When WMoS3Se (#156) is calculated with HSE06@PBE, the calculated band gap is 1.2 eV.

When Sc2In2GaN5 (#160) (biaxial ε∥ = -0.75%, (0001) plane) is calculated with BLYP, the energy relative to the unstrained cell is 1.708 meV/atom and the mean in-plane stress, positive in tension is -3.003 GPa.

When VSi (#38) is calculated with PET-OMat-S (machine-learned potential), the formation energy is -0.3 eV/atom.

When NbMo (#221) is calculated with PBEsol, the density of states within about 0.2 eV of the Fermi level is 0.592 states/eV per atom, the mean Fermi velocity is 8.291 10⁵ m/s, the Drude plasma energy (mean over directions) is 8.236 eV and the resistivity times mean free path, ρλ (mean over directions) is 6.450 10⁻¹⁶ Ω m².

We ran PBE on Pb2BiNbO6 (#123) and found that its density is 8.694 g/cm³, its mean distance to the nearest neighbour is 2.243 Å, its lattice constant a is 4.271 Å, its lattice constant c is 8.504 Å and its mean distance from the Pb site to its 12 nearest neighbours is 3.017 Å.

When NaMgBO3 (C2/c) (+1% uniaxial strain along [100], other dimensions held) is calculated with PBEsol (remark: doubtful), the hole mass (harmonic mean over directions) is 1.614 m_e.

We ran PBEsol on Ga2AlPAs2 (I-4m2) (-3.6% biaxial strain in the (100) plane) and found that its mean electron effective mass is 0.34 m_e.

When Ta5MoN6 (#25) is calculated with r2SCAN, the volume is 11 Å³/atom.

We ran PBEsol on Li2TaNbS6 (#148) (-0.5% strain applied along the [0001] axis) and found that its density of states within about 0.2 eV of the Fermi level is 0.058 states/eV per atom, its energy relative to the unstrained cell is 0.161 meV/atom and its uniaxial stress, positive in tension is -0.480 GPa.

When Ba2SrTi3O9 (#65) (external pressure of 20 GPa) is calculated with PBEsol (remark: doubtful), the hole mass (harmonic mean over directions) is 1.072 m_e.

When BaNi2Al9 (#191) is calculated with PBE, the volume is 18 Å³/atom.

We ran PET-OMat-S (machine-learned potential) on PtCoNiPdSi8 (#160) (remark: without LO-TO splitting) and found that its highest zone-center phonon frequency is 391 cm-1.

We ran RPBE on a 2D sheet of SnSe2 and found that its calculated smallest direct gap is 1.153 eV.

We ran PBE on CrMn3Ge4 (#146) (-3.6% strain applied along the [0001] axis) and found that its lattice constant a is 6.818 Å, its lattice constant c is 7.959 Å, its density is 7.889 g/cm³, its mean distance to the nearest neighbour is 2.417 Å, its shortest distance from Cr to its first shell of neighbours is 2.379 Å and its longest distance from Cr to its first shell of neighbours is 2.902 Å.

We ran r2SCAN on LiLaHfTiO6 (#216) and found that its volume is 12 Å³/atom.

When Ge3N4 (#220) is calculated with PBEsol, the calculated band gap is 1.8 eV.